KCaAu2As2 (space group P-3m1)
functional: r²SCAN
ΔH_f: -0.75 eV per atom

Ce4Ni3N7 (space group Immm)
functional: r2SCAN+rVV10
ΔH_f: -1.17 eV per atom

Sc2WO6 (space group Pbcn)
functional: r2SCAN+U
ΔH_f: -3.21 eV per atom

GdAgHg2Cd12S16 (space group I-42m)
functional: r2SCAN+rVV10
ΔH_f: -0.76 eV per atom

YRh3Si7 (space group R-3c)
functional: r²SCAN
ΔH_f: -0.70 eV per atom

InMoO4 (space group Cmmm)
functional: r2SCAN+U
ΔH_f: -1.96 eV per atom

hexagonal samarium oxide (space group P-3m1)
functional: r²SCAN
ΔH_f: -3.71 eV per atom
measured: Sm2O3 (phase not stated): formation enthalpy -1830 kJ/mol, or -3.79 eV/atom

CaMg(CO3)2 (space group P-4n2)
functional: r²SCAN
ΔH_f: -2.26 eV per atom
measured: CaMg(CO3)2 (dolomite, R-3): formation enthalpy -2325.2 kJ/mol (298 K)

Ga2AlSe3 (space group P-3c1)
functional: r²SCAN
ΔH_f: -0.75 eV per atom

YNb3O6 (space group Cm)
functional: PBEsol
ΔH_f: -2.84 eV per atom

Ca7CuZn8O16 (space group Pmn21)
functional: PBEsol
ΔH_f: -2.04 eV per atom

Zr2Al5Ge (space group Cmmm)
functional: r²SCAN
ΔH_f: -0.50 eV per atom

KV2O5 (space group C2/m)
functional: r²SCAN
ΔH_f: -2.59 eV per atom

Pt3Ga2GeSi3 (space group Pcca)
functional: r²SCAN
ΔH_f: -0.47 eV per atom

Ca3YSn8P8 (space group R-3m)
functional: r²SCAN
ΔH_f: -0.57 eV per atom

Sn5As6 (space group P-3m1), no spin
functional: r²SCAN
ΔH_f: 0.06 eV per atom

Rb2MgZn2Si2H12 (space group R-3m)
functional: r²SCAN
ΔH_f: -0.15 eV per atom

Os2GaAl3 (space group C2)
functional: r²SCAN
ΔH_f: -0.52 eV per atom

TlNbO4 (space group P21212)
functional: r²SCAN
ΔH_f: -1.96 eV per atom

Hf21TlSn3GeC14Sb10 (space group R3)
functional: r²SCAN
ΔH_f: -0.77 eV per atom

BCN (space group Cc)
functional: r²SCAN
ΔH_f: -0.83 eV per atom

Ta2SbO6F3 (space group P-3c1)
functional: r²SCAN
ΔH_f: -2.79 eV per atom

CsHf8Zr4N16 (space group R-3m)
functional: PBEsol
ΔH_f: -1.60 eV per atom

Hf4Cu7ZnSi8 (space group P-42m)
functional: r²SCAN
ΔH_f: -0.34 eV per atom

LiMg2AlTeSe3 (space group Pmn21)
functional: r2SCAN+rVV10
ΔH_f: -1.23 eV per atom

Ca8Cd7As6Se6 (space group Cm)
functional: r²SCAN
ΔH_f: -1.31 eV per atom

BiPdTe (space group P213)
functional: r²SCAN
ΔH_f: -0.35 eV per atom

CoSc2HfO6 (space group Ibca)
functional: r2SCAN+U+rVV10
ΔH_f: -3.36 eV per atom

Ag2Co2Te5Se (space group Pmmn)
functional: r²SCAN
ΔH_f: -0.08 eV per atom

Ba2As (space group R3m)
functional: r2SCAN+rVV10
ΔH_f: -0.97 eV per atom

La8Ga15AsO36 (space group Cm)
functional: HSE06
ΔH_f: -2.40 eV per atom

Zn2VReO8 (space group C2)
functional: r²SCAN
ΔH_f: -1.86 eV per atom